Computed values

LaY₂Ga intermetallic in P4/mmm, tetragonal | r²SCAN | La 5d partial density of states at the Fermi level per eV per La atom: 0.54 | La 4f partial density of states at the Fermi level per eV per La atom: 0.077 | Y 4d partial density of states at the Fermi level per eV per Y atom: 0.52 | Ga 4s partial density of states at the Fermi level per eV per Ga atom: 0.028 | Ga 4p partial density of states at the Fermi level per eV per Ga atom: 0.30